| Compound | System | Functional | Remark | Result |
|---|---|---|---|---|
| O solute at the fcc Al Σ3 (112)[1-10] STGB | interstitial dopant, areal concentration 1.28×10¹⁸ m⁻² | PBEsol + Landauer transport | the same calculation in r2SCAN missed its lab check on pure metals' clean boundaries; may not be converged | ΔRA relative to the clean boundary 0.070 fΩ m²; resistance-area product 0.366 fΩ m²; mean probability of electron backscattering at the interface 35.4 %; area-normalised Landauer conductance, G/A 0.9656 ×10¹⁵ S/m² |
| GaP | V_Ga–S_P pair, charge -1, spin 1/2, about Cs symmetry, nucleus: P with 4 Ga at 2.36 to 2.41 Å, 3.98 Å from the atom with the most spin, mean of 2 alike | r²SCAN on HSE06 geometries | - | net spin within the atom's Voronoi cell 0.039 electrons |
| gaseous BH(NH3) | name: amminehydridoboron | binary-encounter-Bethe (BEB) theory on G0W0 levels//ωB97X-D3(BJ) | this method missed its lab check; a ground state's spin is unsure | total electron ionization (EI) cross-section maximum 7.09 Å² |
| corundum (Al2O3) | La_Al–Hf_Al pair, charge +1, atom: O with 2 Al at 1.86 to 1.87 Å, 1 Hf at 2.07 Å and 1 La at 2.55 Å, 2.1 Å from the defect | HSE06 ΔSCF on r²SCAN geometries | such values missed their lab check | binding-energy shift of the O 1s photoemission peak from its position in the defect-free material 0.04 eV |